crystal & space group & case & functional & remark & result & measured \\
\hline
Nb$_2$ReWSe$_8$ & Cm & - & HSE06+D3(BJ) & doubtful: the average over energy may be far from the value at the Fermi level itself, and can even change the other way & electronic density of states near the Fermi level (within about 0.4 eV) 0.226 states/eV per atom & - \\
TiAlCl$_6$ & R-3 & - & PBEsol & - & atomic volume 21 Å³/atom & - \\
NaHgSe (010) & C2/m & 10.7 Å film & HSE06 & - & conduction band minimum below the vacuum level 2.7 eV & - \\
Pt$_4$NiCu$_5$ (100) & C2/m & 13.0 Å film & PBEsol & - & net magnetic moment μ 0.1 Bohr magnetons per atom & - \\
Ag$_3$TiF$_7$ & R3m & Sb$_\text{Ti}$ defect, 1 in 4 & PBEsol & - & substitutional energy 6.1 eV & - \\
BaZnOS & Pca21 & (100) surface, 12.5 Å film & HSE06 & - & calculated E$_{gap}$ 3.2 eV & bulk BaZnOS (orthorhombic): band gap 3.9 eV \\
Rb$_2$KRhCl$_6$ & P-3m1 & Te$_\text{Cl}$ defect, 1 in 18 & N12 & - & M$_{tot}$ per cell 1 Bohr magnetons; max. atomic spin moment m$_s$ 0.366 Bohr magnetons & - \\
Zr4IrPt3Ga2Al2 & Imm2 & - & PET-OMAD-S (machine-learned potential) & - & atomic volume 17 Å³/atom & - \\
Ti2Rh6B & Fm-3m & (111) surface, 9.0 Å film & PBEsol & - & surface energy σ 2.6 J m⁻² & - \\
YTiNO$_2$ & I2$_1$2$_1$2$_1$ & - & HSE06 & - & calculated width of the largest electronic gap close to E$_F$ 2.486 eV; calculated energy separation between the highest filled and lowest empty states 2.486 eV & - \\
ordered Cd$_{0.25}$Zn$_{0.75}$S$_{0.75}$Te$_{0.25}$ (010) & Cm & 4.0 Å film & HSE12s & - & conduction band minimum below the vacuum level 2.9 eV & - \\
ScBi$_2$InO$_6$ & R3 & Sn$_\text{Bi}$ defect (site 2 of 2), 1 in 8 & r2SCAN & - & substitutional energy 0.5 eV & - \\
orthorhombic CuGeO$_3$ & - & - & HLE16 & not the ground state & calculated energy separation between the highest filled and lowest empty states 0.000 eV & - \\
CoNi3Cu4 & R3m & (11-20) surface, 3.7 Å film & r2SCAN & - & net magnetic moment μ 0.5 Bohr magnetons per atom & - \\
Pb$_2$CoTeO$_6$ & C2/m & neutral Vac$_\text{Pb}$ defect, 30-atom cell & PBEsol & - & M$_{tot}$ per cell 11 Bohr magnetons; max. atomic spin moment m$_s$ 2.643 Bohr magnetons & - \\
ordered VW$_{0.5}$Mo$_{0.5}$Te$_4$ & P3m1 & neutral Va$_\text{Mo}$ defect, 48-atom cell, from the pure elements & SCAN+rVV10 & doubtful: it includes the strain energy of another functional's geometry & energy of formation 3.2 eV & - \\
SrCuGa$_2$Al (100) & I-4m2 & 6.3 Å film & MS-B86bl & doubtful: it includes the strain energy of another functional's geometry & surface energy σ 0.9 J m⁻² & - \\
HfTa2Nb2 & R-3m & neutral Nb vacancy, 35-atom cell, from the pure elements & PBEsol & - & energy of formation 2.0 eV & - \\
LaAu$_2$ZnGa (100) & I-4m2 & 6.5 Å film & r2SCAN & - & surface energy σ 1.1 J m⁻² & - \\
CaMgY$_2$ & P4/mmm & - & r2SCAN+SOC & - & electronic density of states near the Fermi level (within about 0.2 eV) 1.019 states/eV per atom; average v$_F$ 1.973 10⁵ m/s & - \\
Sc2HfB6 & P6/mmm & (10-10) surface, 14.1 Å film & r2SCAN & - & electronic density of states near the Fermi level (within about 0.2 eV) 0.272 states/eV per atom & - \\
Cs$_4$H$_3$Br & Pmmm & - & PET-MAD-S 1.6 (machine-learned potential) & - & bulk elastic modulus 10 GPa & - \\
RhCo$_2$Pt (100) & I-4m2 & 5.5 Å film & PBEsol & - & net magnetic moment μ 1.2 Bohr magnetons per atom & - \\
UCuGa (10-10) & P6$_3$/mmc & 7.9 Å film & PBEsol+SOC & - & workfunction 4.6 eV & - \\
ScNb$_2$O$_6$ & P2$_1$/c & - & SevenNet-l3i5 (machine-learned potential) & - & polycrystalline shear modulus in the Voigt-Reuss-Hill approximation 65.06 GPa; aggregate Young's modulus Y (VRH) 174.8 GPa; Poisson's ratio (Hill) 0.344; polycrystalline P-wave velocity 7.455 km/s; shear sound speed (polycrystalline) 3.639 km/s; Debye temperature from elastic constants 527.6 K & - \\
Be12Ti & I4/mmm & Mg substituting for Ti, 1 in 4 & PBEsol & - & electronic density of states near the Fermi level (within about 0.4 eV) 0.191 states/eV per atom & - \\
ordered In$_{0.5}$Ga$_{0.25}$Al$_{0.25}$P & Amm2 & S$_\text{P}$ defect (next to 2 Ga and 2 In), 1 in 24 & HSE06 & - & calculated width of the largest electronic gap close to E$_F$ 1.703 eV; calculated energy separation between the highest filled and lowest empty states 0.000 eV & undoped In0.5Ga0.25Al0.25P (alloy, F-43m): band gap 2.25 eV (disordered alloy, at direct-indirect crossover composition) \\
SrNi$_4$O$_8$ & R-3m & Al$_\text{O}$ defect (site 2 of 2), 1 in 16 & r2SCAN & - & substitutional energy -2.7 eV & - \\
Sc3NO3 & P21/m & - & HSE06 & - & minimum nearest-neighbour distance 1.993 Å & - \\
HfZrMo (100) & I4mm & 6.7 Å film & PBEsol & - & electronic density of states near the Fermi level (within about 0.2 eV) 1.458 states/eV per atom & - \\
Ca$_2$Ir$_4$InGe$_3$ & C222 & Ni$_\text{Ir}$ defect (site 1 of 3), 1 in 12 & r2SCAN & - & electronic density of states near the Fermi level (within about 0.4 eV) 0.434 states/eV per atom & - \\
Ta$_2$MoGa (110) & P4/mmm & 4.7 Å film & r2SCAN+SOC & - & workfunction 4.9 eV & - \\